bare Ru(0001) versus methylated amorphous SiO2 (a model of SiOCH), with 2.8 Si-CH3 and 1.4 OH per nm², initial uptake of bis(ethylcyclopentadienyl)ruthenium after the inhibitor 1,2-ethanedithiol (100 Pa; a full layer wherever it stays), precursor at 10 Pa; transition-state theory on r²SCAN+rVV10 (no better than guessing on published processes) (remark: this method missed its lab check on sticking probabilities; first steps on ideal surfaces, not a film's selectivity; one patch of a glass that a learned potential made; the slab may have a lower form; this approach missed its lab check on selectivity; uptake on Ru(0001) is rough; uptake on SiOCH may be too high); log10 of the Ru(0001)/SiOCH uptake rate ratio at 250 °C 11.1; log10 of the Ru(0001)/SiOCH uptake rate ratio at 350 °C 8.5